DFT results

When NbO2 (C2/m, no. 12) (+2.4% equibiaxial strain in (100), other strain components zero) is calculated with SevenNet-l3i5 (machine-learned potential), the energy relative to the unstrained structure is 16.46 meV atom⁻¹ and the mean in-plane stress (negative in compression) is 7.287 GPa. We ran r2SCAN+rVV10 on Sb2Se2Te (R-3m, no. 166) (-1% (0001) biaxial strain) and found that its lowest ω_opt(Γ) (< 0 if imaginary) is 55.13 1/cm. We ran DFT-PBE on AgAlCl4 (P-42c, no. 112) and found that its electron effective mass m* is 0.49 m0. When AuCu2AsSe3S (Cm, no. 8) (+3% axial strain in the [001] direction) is calculated with DFT-PBE (remark: doubtful), the longest S bond length in the first coordination shell is 2.537 angstrom. We ran DFT-PBE on CsPbClBr2 (P4/mmm) (-4.5% uniaxial strain along [100], other dimensions held) and found that its directionally averaged hole effective mass (harmonic mean) is 0.152 m0, its energy relative to the unstrained structure is 14.46 meV atom⁻¹ and its uniaxial stress (tension positive) is -2.682 GPa. When BaNaP6 (Cm, no. 8) (strained +1.12% in shear between [001] and [010]) is calculated with DFT (r2SCAN), the average nearest-neighbor distance is 2.405 angstrom, the min. Ba–1NN distance is 3.169 angstrom and the longest Ba bond length in the first coordination shell is 4.166 angstrom. When MgHgZn2S4 (P3m1) (+2.4% biaxial strain in the (0001) plane) is calculated with PET-OMat-S (machine-learned potential), the V/N is 23.2 Å³ per atom. We ran DFT-PBEsol on Ta3VO10 (Pm, no. 6) (-1.6% (001) biaxial strain) and found that its calculated energy gap is 1.51 eV.